Computed values

| Crystal | System | Functional | Remark | Initial-state contribution to the O 1s binding energy shift from the average over O atoms in the defect-free film [eV] | Initial-state contribution to the O 1s binding energy shift, referenced to the same atom with no defect present [eV] |
|---|---|---|---|---|---|
| amorphous InGaZnO4 quenched at 270 K/ps | O atom (bonded to 2 In, 1 Ga and 1 Zn; 3.53 Å from the defect) at an O vacancy holding one H (charge -1; as H on metal; the missing O was bonded to 1 In and 3 Zn; nearest metals In at 1.6 Å, In at 1.8 Å, Zn at 2.0 Å, Zn at 3.6 Å and In at 3.9 Å) | r2SCAN | not checked against measurements; a learned potential made the glass; metals trap two of the electrons, and in HSE06 such forms are almost never as stable as charge +1; includes a lasting rearrangement of the glass; without the cell's charged background, about 0.2 eV higher per unit of positive charge; with the core hole its sign may differ | 0.42 | -0.13 |